Calculated properties

Q: What does r2SCAN meta-GGA give for tetragonal LiMo2O6 (P42/mnm, No. 136)?
A: The formation energy is -2.12 eV/atom.

Q: What does r²SCAN+rVV10 give for trigonal ScSe2 (P-3m1, No. 164)?
A: The formation energy is -1.37 eV/atom.

Task: estimate the r²SCAN+rVV10 result for cubic FeZr4Ru3Te4 (P-43m, No. 215).
Answer: formation energy -0.73 eV/atom

Q: What does DFT (PBEsol) give for tetragonal TiSiSe (P4/nmm, No. 129)?
A: The formation energy is -0.96 eV/atom.